Computed values

Task: estimate the r2SCAN result for ZnAu₆Ba (R3̄m).
Answer: elastic modulus c11 135 GPa, elastic modulus c12 76.3 GPa, elastic modulus c13 58.9 GPa, elastic modulus c33 117 GPa, elastic modulus c44 7.8 GPa and elastic modulus c14 -1.9 GPa

Task: estimate the r2SCAN+rVV10 result for SbOF₃ (P1̄).
Answer: elastic modulus c44 7.7 GPa, elastic modulus c55 19.4 GPa, elastic modulus c66 10.1 GPa, elastic modulus c14 0.2 GPa, elastic modulus c15 -5.8 GPa and elastic modulus c16 -2.8 GPa

Q: What does r2SCAN give for KSb₂O₈P (C2/c)?
A: The elastic modulus c11 is 116 GPa, the elastic modulus c12 is 48.4 GPa, the elastic modulus c13 is 42.8 GPa, the elastic modulus c22 is 202 GPa, the elastic modulus c23 is 62.1 GPa and the elastic modulus c33 is 181 GPa.

Q: What does r2SCAN give for EuRhO3 (Pnma)?
A: The elastic modulus c11 is 303 GPa, the elastic modulus c12 is 141 GPa, the elastic modulus c13 is 184 GPa, the elastic modulus c22 is 327 GPa, the elastic modulus c23 is 123 GPa and the elastic modulus c33 is 249 GPa.

Q: What does r2SCAN give for DyNiSn (Pnma)?
A: The elastic modulus c11 is 157 GPa, the elastic modulus c12 is 47.1 GPa, the elastic modulus c13 is 66.2 GPa, the elastic modulus c22 is 159 GPa, the elastic modulus c23 is 98.9 GPa and the elastic modulus c33 is 153 GPa.

Q: What does r2SCAN give for AlBa₂Si (Amm2)?
A: The elastic modulus c44 is 18.1 GPa, the elastic modulus c55 is 10.9 GPa and the elastic modulus c66 is 30.6 GPa.

Q: What does r2SCAN give for Zn₃GeF₈ (Cm) (remark: elastically unstable)?
A: The elastic modulus c46 is 0.8 GPa.

Task: estimate the r2SCAN result for Al₃Cu₂Co (P4/mmm).
Answer: elastic modulus c11 217 GPa, elastic modulus c12 120 GPa, elastic modulus c13 119 GPa, elastic modulus c33 201 GPa, elastic modulus c44 125 GPa and elastic modulus c66 127 GPa

Task: estimate the r2SCAN+rVV10 result for AsPO₄ (Pnma).
Answer: elastic modulus c44 30.9 GPa, elastic modulus c55 29.1 GPa and elastic modulus c66 17.7 GPa

Task: estimate the r2SCAN result for CsScH₂P₂O₈ (P2₁/c).
Answer: elastic modulus c11 105 GPa, elastic modulus c12 32.6 GPa, elastic modulus c13 24.9 GPa, elastic modulus c22 70.7 GPa, elastic modulus c23 31.4 GPa and elastic modulus c33 71.9 GPa

Q: What does r2SCAN give for K2NaAlF6 (Fm-3m)?
A: The elastic modulus c11 is 107 GPa, the elastic modulus c12 is 28.2 GPa and the elastic modulus c44 is 30.4 GPa.

Task: estimate the r2SCAN+U result for Nb₃FeBi₆O₁₈ (P1).
Answer: elastic modulus c11 171 GPa, elastic modulus c12 16.4 GPa, elastic modulus c13 60.3 GPa, elastic modulus c22 141 GPa, elastic modulus c23 43.3 GPa and elastic modulus c33 107 GPa